DFT results

VMn3Ge2C2 [P3m1] by AM05 → density of states within about 0.2 eV of the Fermi level 0.568 states/eV per atom, spin polarisation near the Fermi level -32.54 %, largest spin moment on one atom 1.912 μB
Ru₂RhAg [Pmmm, orthorhombic] by DFT-LDA → density of states within about 0.2 eV of the Fermi level 1.214 states/eV per atom, mean Fermi velocity 3.437 10⁵ m/s
Ga [Cmcm] by rev-vdW-DF2 → density of states within about 0.2 eV of the Fermi level 0.384 states/eV per atom, mean Fermi velocity 13.35 10⁵ m/s
NiPt [Pm-3m, cubic] by PBEsol+SOC → density of states within about 0.2 eV of the Fermi level 1.697 states/eV per atom
TiSn₂Te₆ [P-31m, trigonal] by r2SCAN+D3(BJ) (remark: doubtful) → density of states within about 0.2 eV of the Fermi level 0.775 states/eV per atom
rock-salt BiSe by r2SCAN+SOC → density of states within about 0.2 eV of the Fermi level 0.510 states/eV per atom
EuB2 [I4/mmm], on the lattice of EuC2 by r2SCAN meta-GGA → density of states within about 0.2 eV of the Fermi level 0.911 states/eV per atom, mean Fermi velocity 3.122 10⁵ m/s, spin polarisation near the Fermi level 46.08 %, largest spin moment on one atom 6.411 μB
PdCuAl₂ [P4/mmm, tetragonal] by SCAN+rVV10 → density of states within about 0.2 eV of the Fermi level 0.191 states/eV per atom, mean Fermi velocity 11.84 10⁵ m/s
Pd₄AgAl₅ [P4/mmm, tetragonal] by LDA (VWN) → density of states within about 0.2 eV of the Fermi level 0.294 states/eV per atom
Mg₂TiCu [I4/mmm, tetragonal] by HSE06 hybrid DFT → density of states within about 0.2 eV of the Fermi level 0.406 states/eV per atom
Y₃NiLi₂Al₃ [P-62m, hexagonal], on the lattice of Y3NiZn2Al3 by vdW-DF-cx → density of states within about 0.2 eV of the Fermi level 0.941 states/eV per atom
Zr₄PdAg [Cmmm, orthorhombic] by DFT (PBEsol) → density of states within about 0.2 eV of the Fermi level 0.561 states/eV per atom, shear modulus (Hill average) 43.60 GPa, Young's modulus (Hill average) 117.1 GPa, Poisson's ratio (Hill average) 0.343, longitudinal speed of sound in a polycrystal 4.767 km/s, transverse speed of sound in a polycrystal 2.333 km/s
Nb₄Ti₃Mo₂ [P-3m1, trigonal] by HSE06 hybrid DFT → density of states within about 0.2 eV of the Fermi level 1.057 states/eV per atom
Be [P6₃/mmc, hexagonal], +3.6% shear strain between [0001] and [11-20] by r2SCAN meta-GGA → density of states within about 0.2 eV of the Fermi level 0.066 states/eV per atom, Drude plasma energy (mean over directions) 6.005 eV, resistivity times mean free path, ρλ (mean over directions) 18.49 10⁻¹⁶ Ω m², energy relative to the unstrained cell 5.784 meV/atom, shear stress 6.491 GPa
hexagonal Pd2Ge [P-62m], +1% biaxial strain in the (0001) plane by r2SCAN+SOC → density of states within about 0.2 eV of the Fermi level 0.236 states/eV per atom, energy relative to the unstrained cell 1.356 meV/atom, mean in-plane stress, positive in tension 1.326 GPa
Hf2CuIn [P4/mmm] by DFT (PBEsol) → density of states within about 0.2 eV of the Fermi level 0.693 states/eV per atom, mean Fermi velocity 3.270 10⁵ m/s, shear modulus (Hill average) 44.29 GPa, Young's modulus (Hill average) 118.5 GPa, elastic constant C11 172.1 GPa, elastic constant C12 79.97 GPa
PdPt2As2 [R-3m], on the lattice of PdPt2Sb2 by TPSS → density of states within about 0.2 eV of the Fermi level 0.447 states/eV per atom
ZnScS₂ [R-3m, rhombohedral] by SCAN → density of states within about 0.2 eV of the Fermi level 0.564 states/eV per atom, mean Fermi velocity 2.934 10⁵ m/s
Ti₂InC MAX phase by LDA (VWN) → density of states within about 0.2 eV of the Fermi level 0.320 states/eV per atom
WNi₂Al [P6₃/mmc, hexagonal] by OFR2 → density of states within about 0.2 eV of the Fermi level 0.739 states/eV per atom
MgFeNi₂C [P4/mmm, tetragonal], -1% uniaxial strain along [100] by PBEsol+SOC → density of states within about 0.2 eV of the Fermi level 0.487 states/eV per atom, largest spin moment on one atom 0.377 μB, largest orbital moment on one atom, in size 0.035 μB
NiSn [Pm-3m, cubic] by HISS → density of states within about 0.2 eV of the Fermi level 0.353 states/eV per atom, mean Fermi velocity 8.131 10⁵ m/s
PdNi2InSb [P3m1] by DFT (PBEsol) → density of states within about 0.2 eV of the Fermi level 0.534 states/eV per atom
V₂CuC [R-3m, rhombohedral] by r2SCAN meta-GGA → density of states within about 0.2 eV of the Fermi level 0.763 states/eV per atom, mean Fermi velocity 2.857 10⁵ m/s, Drude plasma energy (mean over directions) 4.166 eV, Drude plasma energy (in the basal plane) 4.175 eV, Drude plasma energy (along c) 4.147 eV, resistivity times mean free path, ρλ (mean over directions) 9.634 10⁻¹⁶ Ω m²
BaCa₂Mg [P4/mmm, tetragonal] by HISS+SOC → density of states within about 0.2 eV of the Fermi level 1.000 states/eV per atom, mean Fermi velocity 3.401 10⁵ m/s
L12 TiPd₃, +1.5% uniaxial strain along [111] by OFR2 (remark: doubtful: the average over energy may be far from the value at the Fermi level itself, and can even change the other way) → density of states within about 0.2 eV of the Fermi level 0.502 states/eV per atom, mean Fermi velocity 2.209 10⁵ m/s
Sc2Ni2GeSi [P-6m2], on the lattice of Nd2Ni2GeSi by r2SCAN meta-GGA → density of states within about 0.2 eV of the Fermi level 0.934 states/eV per atom
NiAl₂ [Fm-3m, cubic] by LAK → density of states within about 0.2 eV of the Fermi level 0.420 states/eV per atom, mean Fermi velocity 9.176 10⁵ m/s
LaAu₂Zn₂B [P4/mmm, tetragonal] by AM05 → density of states within about 0.2 eV of the Fermi level 0.604 states/eV per atom
SrCaAu₂Ga₂ [P-3m1, trigonal], -1.5% uniaxial strain along [1-100] by r2SCAN meta-GGA → density of states within about 0.2 eV of the Fermi level 0.514 states/eV per atom, energy relative to the unstrained cell 1.938 meV/atom, uniaxial stress, positive in tension -1.543 GPa
SrAu₂AgGe [Imm2, orthorhombic] by r2SCAN+SOC → density of states within about 0.2 eV of the Fermi level 0.412 states/eV per atom
Ir₄In₄AlB [C2/m, monoclinic] by DFT-LDA → density of states within about 0.2 eV of the Fermi level 0.321 states/eV per atom